crystal  space group  system  functional  remark  ionization potential [eV]
Na3Bi  -  (10-10) film, about 9 Å thick, with Li for the outermost Na  HSE06 hybrid DFT  -  3.62
rock-salt LiCl  Fm-3m  (110) surface, 10.7 Å film  PBE+D3  -  6.82
ordered PbSe0.75S0.25  -  free-standing 2D crystal  r2SCAN meta-GGA  -  4.58
BP (boron phosphide)  P63/mmc  free-standing 2D crystal, 3 layers  DFT-LDA  -  5.56
Bi2InSbTe6  -  neutral tellurium vacancy defect (next to 2 Bi and 1 In) in a sheet, 20-atom cell  r2SCAN meta-GGA  doubtful  5.13
1T-SnSe2  P-3m1  sheet, 1 layer  r2SCAN meta-GGA  -  6.29
ZrSe2 (zirconium diselenide)  -  free-standing 2D crystal  MS2  -  5.78
HfSi4C5(100) surface  I-4  14.1 Å film  r2SCAN meta-GGA  -  5.20